DFT results

Within PBE, In₅P₃As₂ (space group I4̄m2) is found to have a ρ_calc of 4.900 g/cm^3, a mean nearest-neighbour distance of 2.608 angstrom, a lattice constant a of 4.281 angstrom, a lattice constant c of 30.21 angstrom and a mean distance d_avg of the 4 nearest atoms from the In site of 2.620 angstrom.
Be₃MnCoZn₃ (space group P4̄m2) (+4.5% shear strain between [110] and [001]) was studied in LDA, where its mean nearest-neighbour distance equals 2.343 angstrom, its shortest Be nearest-neighbour distance equals 2.300 angstrom and its longest Be–X distance (X = first-shell neighbor) equals 2.550 angstrom.
KMnH₃ (space group Pm3̄m) was studied in SevenNet-0 (machine-learned potential), where its shear modulus (VRH average) equals 22.68 GPa, its VRH-averaged elastic modulus E equals 56.82 GPa, its highest phonon frequency at q = 0 for the cell used in the calculation equals 774.2 cm-1, its Poisson's ratio (Voigt–Reuss–Hill average) equals 0.253, its polycrystalline longitudinal sound velocity equals 4.915 km/s and its polycrystalline transverse sound velocity equals 2.828 km/s.
SnGe₂Te₃ (space group P3̄m1) (-1% biaxial strain in the (0001) plane) was studied in PET-OMat-S (machine-learned potential), where its atomic volume equals 28.6 Å³/atom.
Within PBE0, Mg₂TiO₄ (space group P3̄m1) (on the lattice of Mg2SiO4) is found to have a calculated E_g (direct) of 6.943 eV.
Within MACE-MPA-0 (machine-learned potential), a sheet of MoO3 (+1% uniaxial strain in its plane, at right angles to a shortest lattice vector, other dimensions held) is found to have a strain energy per atom of 0.314 meV per atom and a uniaxial stress (tension positive) of 0.523 N/m.
Within PBEsol, B2 NbRu is found to have a D(E) averaged from about 0.2 eV below to about 0.2 eV above E_F of 1.553 states/eV per atom and an average Fermi velocity of 3.151 10⁵ m/s.
Within PBEsol, HfMoSi (space group Pnma) (+1.5% biaxial strain in the (001) plane) (remark: doubtful: the average over energy may be far from the value at the Fermi level itself, and can even change the other way) is found to have a D(E) averaged from about 0.4 eV below to about 0.4 eV above E_F of 0.437 states/eV per atom.